{"compound": "monoclinic InKS", "space_group": "P21/m", "method": "PBEsol", "lowest Γ-point phonon frequency excluding acoustic modes (imaginary reported as negative) [cm^-1]": 52.83}
{"compound": "rhombohedral TlHCl2", "space_group": "R-3m", "method": "PBEsol", "θD from the mean sound velocity [K]": 63.42}